Sr6Bi2AsN [P2_1/c, no. 14] by r2SCAN+rVV10 => ΔEf -1.12 eV per atom
La6Zn5Ga [Cmmm, no. 65] by r²SCAN => reflectance dip wavelength 620 nm, reflectance at the local minimum of the reflection spectrum 59 %
CoGa3 [P4_2/mnm, no. 136] by r²SCAN => real dielectric function ε1(633 nm) 17, Im(ε) at 633 nm 16
TaV2Sn [P4/mmm, no. 123] by r²SCAN => L* value 79, a* (CIELAB colour) 0.00, CIELAB yellow-blue coordinate b* 4, C* (CIELAB color) 4
MgAgGa [P-62m, no. 189] by r²SCAN => L* value 87, a* (CIELAB colour) 0.00, CIELAB yellow-blue coordinate b* -5, C* (CIELAB color) 5
Sr3RhTi2O9 [P4/mmm] by r²SCAN => Js 0.072 T, spin polarization at EF -89 %
Nb3NiC [Cmcm, no. 63] by r²SCAN => mean Nb Bader volume 14.3 Å^3, mean Ni Bader volume 16.5 Å^3, mean C Bader volume 11.3 Å^3
Ba4Pu3O10 [C2/m, no. 12] by r2SCAN+U => ΔEf -3.29 eV per atom